Computed values

Task: estimate the M05 result for Mg6Te5Se (space group C2/m, #12).
Answer: computed band gap 2.04 eV

Task: estimate the HSE12s result for FeGaO4 (space group I4_1md, #109) ((001) plane strained biaxially by -0.8%).
Answer: net magnetization 0.00 Bohr magnetons per atom

Task: estimate the PET-OMat-S (machine-learned potential) result for AgCo4MnSe8 (space group F-43m, #216).
Answer: polycrystalline longitudinal sound velocity 4.276 km/s, shear sound speed (polycrystalline) 2.189 km/s and elastic-constant Debye temperature T_D 272.4 K

Q: What does HSE06+D3 give for OsHBr2Cl4 (space group C2/m, #12) ((100) plane strained biaxially by -2%)?
A: The cell parameter a is 6.734 Å, the lattice parameter b is 10.81 Å, the cell parameter along the c axis is 6.287 Å, the theoretical density is 3.898 g/cm^3, the mean nearest-neighbour (NN) spacing is 2.053 Å and the shortest bond length from Cl to its first coordination sphere is 2.270 Å.